Crystal; Symmetry; System; Theory; Remark; Result; measured
SrSnPb2; P4/mmm, No. 123; -; r²SCAN+D3(BJ); -; calculated band gap 0.00 eV; -
PbFCl; P6_3/mmc, No. 194; +1% [0001] uniaxial strain; DFT (PBE); -; average electron effective mass 0.60 m₀; -
MgPb3O4; I4mm, No. 107; -; DFT (r2SCAN); doubtful; hole eff. mass (directional harmonic avg.) 3.040 m₀; -
MoB; I41/amd; +2% biaxial strain in the (100) plane; DFT (r2SCAN); -; "c 17.32 angstrom; D_calc 8.357 g cm⁻³; average nearest-neighbor distance ⟨d_NN⟩ 2.103 angstrom; shortest B nearest-neighbour distance 1.857 angstrom; maximum first-shell B–neighbour separation r_max 1.900 angstrom; strain component in the direction normal to (100) -1.228 %"; "unstrained MoB (tetragonal, I41/amd): a = 3.11, c = 16.95 Å; unstrained MoB (α, I41/amd): density 8.65 g/cm³"
Co2Al5; C2/m, No. 12; -; DFT (LDA); -; "lattice constant a 11.64 angstrom; unit-cell parameter b 2.670 angstrom; c 6.226 angstrom; D_calc 4.545 g cm⁻³; average nearest-neighbor distance ⟨d_NN⟩ 2.451 angstrom; ∠(a, c) of the conventional cell 107.3 °"; Co2Al5 (P63/mmc): density 4.329 g/cm³ (X-ray)
MoCo2; Fd-3m, No. 227; -; DFT (PBE); doubtful; average volume per atom 12.1 Å^3/atom; -
EuAuHg2In3; Pmmn, No. 59; -; PBE+U; -; "lattice constant a 4.857 angstrom; unit-cell parameter b 7.723 angstrom; c 9.711 angstrom"; -
ordered Sn0.5Ge0.5O; P4/nmm, No. 129; -; rev-vdW-DF2; -; hole eff. mass (directional harmonic avg.) 0.934 m₀; -
Sr2TiRuO6; P4/mmm, No. 123; under 2 GPa pressure; DFT (r2SCAN); doubtful; net magnetic moment μ 0.20 μ_B/atom; -
Ba2Mn2OSe2F2; I4/mmm, No. 139; ↑↓↑↓ spin stacking of (101) planes; DFT (PBEsol); -; "maximum local spin moment 4.053 Bohr magnetons; energy relative to the FM-initialized state -223.2 meV per Mn atom"; -
FePt3; P4/mmm, No. 123; under 6 GPa pressure; DFT (r2SCAN); -; calculated band gap 0.00 eV; -
MgCdZnO3; P3m1, No. 156; -; DFT (PBEsol); -; "lattice constant a 3.312 angstrom; c 8.291 angstrom; D_calc 5.272 g cm⁻³; average nearest-neighbor distance ⟨d_NN⟩ 1.994 angstrom"; -
BaHgPb; C2/m, No. 12; (001) in-plane biaxial strain of +3%; DFT (PBE); doubtful; density of electronic states g(E) within roughly 0.2 eV on either side of the Fermi level 0.298 states/eV per atom; -
TaPtSi; F-43m; at 16 GPa; DFT (LDA); -; average volume per atom 16.2 Å^3/atom; -
ZnSnO3; R3c, No. 161; (0001) in-plane biaxial strain of +2%; DFT (LDA); -; calculated E_g (direct) 0.859 eV; unstrained ZnSnO3 (R3c): band gap 3.4 eV
gamma-Nb4N3; I4/mmm, No. 139; (001) in-plane biaxial strain of +3%; AM05; -; calculated band gap 0.00 eV; unstrained NbN0.75 (alloy): band gap 0 eV (metallic, no gap)
Ni3AuSn2; P-3m1, No. 164; -; DFT (r2SCAN); -; density of electronic states g(E) within roughly 0.2 eV on either side of the Fermi level 0.405 states/eV per atom; -
MgZn5O6; Cm; +1.6% biaxial strain in the (001) plane, other dimensions held; DFT (LDA); -; calculated band gap 0.98 eV; -
LiTaO3; R-3c; +2% uniaxial strain along [0001], other dimensions held; CHGNet 0.3.0 (machine-learned potential); -; "strain energy per atom 3.236 meV per atom; uniaxial tensile stress (negative in compression) 4.634 GPa"; -
WSSe; P-6m2, No. 187; (0001) in-plane biaxial strain of +2%; GFN1-xTB (tight binding); -; "hole eff. mass (directional harmonic avg.) 0.659 m₀; strain energy per atom 9.809 meV per atom; average in-plane normal stress (+ tensile, − compressive) 4.177 GPa"; -
Pt3PdGe2Si2; Pm, No. 6; (001) in-plane biaxial strain of +2%; DFT (PBEsol); -; "maximum first-shell Ge–neighbour separation r_max 3.024 angstrom; strain component in the direction normal to (001) -2.083 %"; -
W3NbSe5Te3; P3m1, No. 156; -; DFT (LDA); doubtful; density of electronic states g(E) within roughly 0.4 eV on either side of the Fermi level 0.291 states/eV per atom; -
WVS3Se; P3m1, No. 156; in the unit cell of WMoS3Se; DFT (LDA); -; net magnetic moment μ 0.11 μ_B/atom; -
NdAuAl4Ge2; R-3m; -; PET-OMat-S (machine-learned potential); -; average volume per atom 20.7 Å^3/atom; -